First-principles data

Calculations on the (010) facet of orthorhombic PtNiGe2 (platinum nickel germanide) (Pmc2_1) (film thickness 12.1 Å) with SevenNet-0 (machine-learned potential) yield a surface energy γ of 1.2 J/m2.
With LDA, we obtain for an isolated sheet of orthorhombic ordered TlCl0.5I0.5 (Amm2) (layer count 1) a computed lowest direct bandgap of 2.016 eV.